Computed values

formula	case	method	¹⁷O isotropic hyperfine coupling constant [MHz]	¹⁷O dipolar hyperfine coupling T (A∥ = a_iso + 2T) [MHz]	¹⁷O quadrupolar coupling constant C_Q [MHz]	spin density integrated over the atom's Voronoi cell [electrons]
α-alumina	Pt substitutional on Al (Pt_Al), charge 0, spin 1/2, about C1 symmetry, nucleus: O with 3 Al at 1.81 to 1.96 Å and 1 Pt at 2.19 Å, 2.19 Å from the atom with the most spin	DD-PBE0 on HSE06 geometries	-99.1	-26.7	2.31	0.152
monoclinic hafnium oxide	W–Al complex (W_Hf–Al_Hf), charge 0, spin 1/2, about C1 symmetry, nucleus: O with 1 W at 1.96 Å and 2 Hf at 2.13 to 2.17 Å, 1.96 Å from the atom with the most spin	DD-PBE0 on HSE06 geometries	0.66	-7.20	-3.69	0.045